DFT results

crystal & system & theory & remark & result \\
\hline
Mo(N(CH3)2)3 adsorbed on Si-terminated tetragonal MoSi2(112) precovered with 14.5 Si per nm² & 1.65 nm² cell & rev-vdW-DF2 & the surface itself rearranges; an adsorbed state may be short-lived; the search may have missed a lower arrangement of the layer & d_min(Mo–Si), adsorbate Mo to surface Si 2.38 Å; d_min(N–Si), adsorbate N to surface Si 1.84 Å; r_max(Mo–N), adsorbate-internal bonds 2.48 Å; r_max(C–N), adsorbate-internal bonds 1.49 Å \\
MoOCl4 adsorbed on Si-terminated Mo3Si(110) & - & rev-vdW-DF2 & - & d_min(Mo–Si), adsorbate Mo to surface Si 2.53 Å; shortest Mo_ads–Mo_surf distance 2.53 Å; d_min(Cl–Mo), adsorbate Cl to surface Mo 2.49 Å; d_min(Cl–Si), adsorbate Cl to surface Si 2.20 Å; d_min(O–Si), adsorbate O to surface Si 1.70 Å; d_min(O–Mo), adsorbate O to surface Mo 2.15 Å \\